Computed values

Ba4CaZr5O15 (space group Cmmm)
functional: PBE
longest Ba–neighbour distance in the first coordination sphere: 3.099 Å

orthorhombic Ba₂TiSnO₆ (space group Pmm2), -2% isotropic strain within the (001) plane
functional: PBE
longest Ba–neighbour distance in the first coordination sphere: 3.003 Å
out-of-plane strain normal to (001): 1.952 %

BaSrPdO3 (space group Imm2), at 12 GPa
functional: PBEsol
longest Ba–neighbour distance in the first coordination sphere: 2.700 Å
(V − V0)/V0: -9.186 %

Ba2ZrTiO6 (space group Amm2)
functional: PBEsol
longest Ba–neighbour distance in the first coordination sphere: 3.073 Å

orthorhombic Ba₄Ti₃O₁₀ (space group Cmce), [010] axis strained uniaxially by -2.4%
functional: PBEsol
longest Ba–neighbour distance in the first coordination sphere: 2.835 Å
average strain perpendicular to the loading direction: 0.536 %

BaCoSO (space group Cmcm), -1% biaxial strain in the (100) plane
functional: PBE
longest Ba–neighbour distance in the first coordination sphere: 3.299 Å
out-of-plane strain normal to (100): 0.665 %

orthorhombic Ba₂SrTi₃O₉ (space group Cmmm), +1% isotropic strain within the (001) plane
functional: r2SCAN
longest Ba–neighbour distance in the first coordination sphere: 2.881 Å
out-of-plane strain normal to (001): -0.667 %

orthorhombic BaSrCoNiO₅ (space group Pmmm), 8 GPa
functional: PBE
longest Ba–neighbour distance in the first coordination sphere: 2.744 Å
(V − V0)/V0: -5.820 %